Calculated properties

| Compound | Space group | Method | Result |
|---|---|---|---|
| InN$_{3}$ | R$\bar{3}$m | HSE06 | theoretical least direct gap 2.25 eV |
| PdNaRbH$_{2}$ | P4/nmm | HSE06 | theoretical least direct gap 1.65 eV |
| cesium hexafluoroarsenate | R$\bar{3}$ | PBE0 | theoretical least direct gap 9.10 eV; density 3.60 g/cm³; energy above competing phases -282 meV/atom |
| BaCd2I6 | P-3m1 | HSE06+D3 | theoretical least direct gap 3.31 eV; density 5.47 g/cm³; energy above competing phases 100 meV/atom |
| Cs$_{2}$C$_{7}$N$_{10}$ | P1 | HSE06 | theoretical least direct gap 3.34 eV |
| OH$_{2}$SeCl$_{2}$ | P$\bar{1}$ | r2SCAN+D4 | theoretical least direct gap 2.14 eV |
| FeBaNa$_{2}$O$_{5}$ | P4/nmm | r2SCAN+U | theoretical least direct gap 0.84 eV |
| Mn$_{2}$F$_{5}$ | Imma | r2SCAN+U | theoretical least direct gap 0.91 eV |
| TiSrGeO$_{5}$ | Cc | r²SCAN | theoretical least direct gap 3.46 eV |
| SrNa$_{2}$SbH | P4/mmm | HSE06 | theoretical least direct gap 1.83 eV; density 3.56 g/cm³ |
| Sr2ZnO2Cl2 | I4/mmm | HSE06 | theoretical least direct gap 5.07 eV |
| Ra3AsBr3 | Pm-3m | r2SCAN+rVV10 | theoretical least direct gap 1.23 eV |